| Crystal | Case | Functional | Remark | Result |
|---|---|---|---|---|
| unsaturated Si bond (backing atoms Ge, Ge, O) in the vicinity of the boundary between HfO2/SiO2 and Si0.75Ge0.25(001) constrained to the Si in-plane lattice parameter | 0.4 Å into the Si0.75Ge0.25 from interface 4, the lower (001) face of Si0.75Ge0.25 against SiO2, total charge 0, reaction: Si• + HCl → Si-Cl + H | r2SCAN | one path at one site in one model; the released atom ends up bonded, not free; not checked against measurements | energy of the initial state with respect to the neutral dangling bond plus free HCl -0.52 eV; saddle-point energy relative to the neutral dangling bond and HCl at infinite separation 0.30 eV; E(separated products) − E(separated reactants) 0.11 eV |
| gallium dangling bond back-bonded to three nitrogen atoms near the interface of Al2O3 with the (0001) surface of Al0.25Ga0.75N | 0.9 Å into the Al0.25Ga0.75N from interface 1, the Ga face, (0001), of Al0.25Ga0.75N against Al2O3, total charge 0, reaction: Ga• + HCl → Ga-Cl + H | r²SCAN+rVV10 | one path at one site in one model; the released atom ends up bonded, not free; not checked against measurements | energy of the initial state with respect to the neutral dangling bond plus free HCl 1.68 eV; saddle-point energy relative to the neutral dangling bond and HCl at infinite separation 1.73 eV; final-state energy on the reaction path, measured from the unreacted neutral dangling bond and isolated HCl 1.12 eV; E(separated products) − E(separated reactants) 1.21 eV |
| Si dangling bond back-bonded to three O atoms near the interface of SiO2 on Si0.5Ge0.5(001) strained to Si | 3.6 Å into the amorphous SiO2 from interface 2, total charge 0, reaction: Si• + HCl → Si-Cl + H | HISS | one path at one site in one model; an end point may not be fully relaxed; not checked against measurements | energy of the initial state with respect to the neutral dangling bond plus free HCl 0.08 eV; saddle-point energy relative to the neutral dangling bond and HCl at infinite separation 0.60 eV; final-state energy on the reaction path, measured from the unreacted neutral dangling bond and isolated HCl -0.39 eV; E(separated products) − E(separated reactants) -0.46 eV |
| Si_3≡Si• near SiO2 on Si0.75Ge0.25(001) strained to the Si lattice | 0.8 Å into the Si0.75Ge0.25 from interface 2, total charge 0, reaction: Si• + HCl → Si-Cl + H | r2SCAN | one path at one site in one model; the released atom ends up bonded, not free; not checked against measurements | energy of the initial state with respect to the neutral dangling bond plus free HCl 1.06 eV; saddle-point energy relative to the neutral dangling bond and HCl at infinite separation 1.42 eV; final-state energy on the reaction path, measured from the unreacted neutral dangling bond and isolated HCl 0.22 eV; E(separated products) − E(separated reactants) 1.15 eV |
| an As dangling bond (backed by one As, one Ga and one In) near the interface of Al2O3 on As-terminated In0.5Ga0.5As(001) | 1.4 Å into the In0.5Ga0.5As from interface 2, the lower As-terminated (001) face of In0.5Ga0.5As against Al2O3, total charge 0, reaction: among the atoms of As• + HCl, a step that breaks As-H and forms As-H | RPBE | one path at one site in one model; not checked against measurements | energy of the initial state with respect to the neutral dangling bond plus free HCl 0.15 eV; final-state energy on the reaction path, measured from the unreacted neutral dangling bond and isolated HCl 0.01 eV; E(separated products) − E(separated reactants) 2.49 eV |
| three-coordinated Si defect (2 × Si, 1 × O neighbors) near the interface of Si(001) with Al2O3 | 0.6 Å into the Si from interface 1, the upper (001) face of Si against Al2O3, total charge 0, reaction: Si• + HCl → Si-Cl + H | r2SCAN | one path at one site in one model; the released atom ends up bonded, not free; not checked against measurements | energy of the initial state with respect to the neutral dangling bond plus free HCl 1.03 eV; E(separated products) − E(separated reactants) 1.00 eV |
| undercoordinated Si atom with three C neighbours near the interface of 4H-SiC/SiO2 on the polar faces of the 4H-SiC | 0.8 Å into the 4H-SiC from interface 1, the Si face, (0001), of 4H-SiC against SiO2, total charge 0, reaction: Si• + HCl → Si-Cl + H | r²SCAN+rVV10 | one path at one site in one model; the released atom ends up bonded, not free; the reactants have a lower arrangement; not checked against measurements | energy of the initial state with respect to the neutral dangling bond plus free HCl 0.27 eV |
| N3≡Ga• dangling bond near the SiO2/Al0.25Ga0.75N polar-face interfaces | 0.6 Å into the Al0.25Ga0.75N from interface 1, the metal face, (0001), of Al0.25Ga0.75N against SiO2, total charge 0, reaction: Ga• + HCl → Ga-Cl + H | HISS | one path at one site in one model; the released atom ends up bonded, not free; an end point may not be fully relaxed; may include a change elsewhere in the stack; the path dips below its start; not checked against measurements | energy of the initial state with respect to the neutral dangling bond plus free HCl 0.54 eV |